Simulation summary

Formula & Space group & System & Functional & Result & experiment \\
\hline
orthorhombic intermetallic LaPtGa₂ & Cmcm & - & r2SCAN & calculated density 9.52 g/cm^3; ΔE vs. competing phases 56 meV per atom; cohesive energy Ec 4.78 eV/atom; DOS(EF) 0.38 per eV per atom & - \\
trigonal AgSO₃ (silver dithionate) & P321 & - & r2SCAN+rVV10 & calculated density 4.33 g/cm^3; ΔE vs. competing phases 55 meV per atom; cohesive energy Ec 3.97 eV/atom & - \\
OsCl3 & P63/mcm & - & r2SCAN+rVV10 & calculated density 5.50 g/cm^3; ΔE vs. competing phases 64 meV per atom; cohesive energy Ec 3.70 eV/atom; DOS(EF) 0.62 per eV per atom & OsCl3 (phase not stated): density = 5.3 g/cm³ \\
Rb4Hf2B7N7F12 & P1 & - & r2SCAN & calculated density 3.85 g/cm^3; ΔE vs. competing phases 35 meV per atom; cohesive energy Ec 5.87 eV/atom & - \\
triclinic NaHg₁₁Zn₅RuO₁₈ & P1 & - & r2SCAN & calculated density 8.62 g/cm^3; ΔE vs. competing phases 141 meV per atom; cohesive energy Ec 2.70 eV/atom & - \\
CsLa3Te4 & R-3m & - & r2SCAN+rVV10 & calculated density 5.79 g/cm^3; ΔE vs. competing phases 7 meV per atom; cohesive energy Ec 4.73 eV/atom; DOS(EF) 0.45 per eV per atom & - \\
tetragonal CsTa₃₄S₄ (cesium tantalum sulfide) & P4/mmm & - & r2SCAN & calculated density 14.29 g/cm^3; ΔE vs. competing phases 24 meV per atom; cohesive energy Ec 7.50 eV/atom; DOS(EF) 0.97 per eV per atom & - \\
Ra2Ba2AcIn2SnO10 & P4/mmm & no spin & r2SCAN & calculated density 7.76 g/cm^3; cohesive energy Ec 5.11 eV/atom; DOS(EF) 0.075 per eV per atom & - \\
rhombohedral TiTaC₂ (titanium tantalum carbide) & R3̄m & - & r2SCAN & calculated density 9.86 g/cm^3; ΔE vs. competing phases 10 meV per atom; cohesive energy Ec 7.84 eV/atom; DOS(EF) 0.28 per eV per atom & - \\
Y7Pt3 & P63mc & - & r2SCAN & calculated density 7.44 g/cm^3; ΔE vs. competing phases 15 meV per atom; cohesive energy Ec 5.47 eV/atom; DOS(EF) 1.13 per eV per atom & - \\
orthorhombic HfPo₂ & Immm & - & r2SCAN+D4 & calculated density 11.25 g/cm^3; ΔE vs. competing phases 181 meV per atom; DOS(EF) 0.31 per eV per atom & - \\
orthorhombic VFe₃B₄ (vanadium iron boride) & Pmmn & - & r2SCAN & calculated density 6.55 g/cm^3; ΔE vs. competing phases 31 meV per atom; cohesive energy Ec 5.85 eV/atom; DOS(EF) 0.42 per eV per atom & - \\
Nb3Mo3Tc & Pnma & - & r2SCAN & calculated density 9.64 g/cm^3; ΔE vs. competing phases 1 meV per atom; cohesive energy Ec 6.28 eV/atom; DOS(EF) 0.39 per eV per atom & - \\
orthorhombic Sc₃Ti₃N₅ (scandium titanium nitride) & Pmmm & - & r2SCAN & calculated density 4.64 g/cm^3; ΔE vs. competing phases 64 meV per atom; cohesive energy Ec 6.44 eV/atom; DOS(EF) 0.40 per eV per atom & - \\
rhombohedral LaGdAl₂O₆ (lanthanum gadolinium aluminum oxide) & R32 & - & r2SCAN & calculated density 6.97 g/cm^3; ΔE vs. competing phases 17 meV per atom; cohesive energy Ec 6.80 eV/atom & - \\
tetragonal NdSbTe & P4/nmm & - & r2SCAN+rVV10 & calculated density 7.34 g/cm^3; ΔE vs. competing phases -109 meV per atom; DOS(EF) 0.18 per eV per atom & - \\